Calculated properties

GW (G0W0@r²SCAN) gives Al1 H1 S2 (Pmn2₁, no. 31) a threshold energy for strong absorption (10 per micrometer) of 6.037 eV, a refractive index at 193 nm of 3.505 and a 193 nm extinction coefficient of 0.549. PBEsol gives Hg1 Mg2 S2 Te1 (I4̄m2, no. 119) a theoretical VBM–CBM gap of 0.97 eV. r²SCAN gives La4 O1 Tl2 (I4/mmm, no. 139) a bulk modulus B of 59 GPa. PBEsol predicts that Rb2CdGe (Cmcm) (on the lattice of Rb2CdPb) has a theoretical VBM–CBM gap of 0.00 eV.